Computed values

We ran HSE06 on a vacant O site near the interface of orthorhombic-phase HfO2(100) on amorphous SiO2 (interface 1, 0.3 Å deep in orthorhombic HfO2, 2 bonds to Hf and 1 to Si) (remark: one site in one model; this method missed its lab check) and found that its isotropic Si-29 hyperfine coupling of the atom with the most spin (charge state +1) is -1341.8 MHz.
We ran HSE06 on interstitial O at the interface between SiO2 and Si0.75Ge0.25(110) strained to the Si lattice (1.8 Å deep in Si0.75Ge0.25 from interface 1, bonded to 2 Si in the 0 charge state and to 2 Si in the -2 state) (remark: one site in one model; this method missed its lab check) and found that its isotropic Si-29 hyperfine coupling of the atom with the most spin (charge state -1) is -103.0 MHz.
We ran HSE06 on interstitial O near the interface of HfO2 on Si(001) (0.7 Å into the Si from interface 1, the upper (001) face of Si against HfO2, bonded to 2 Hf + 1 Si at charge 0, bonded to 3 Hf at charge -2) (remark: one site in one model; its rebonding leaves an atom further out short of a bond; its depth differs with its charge; this method missed its lab check) and found that its isotropic Si-29 hyperfine coupling of the atom with the most spin (charge state -1) is -226.5 MHz.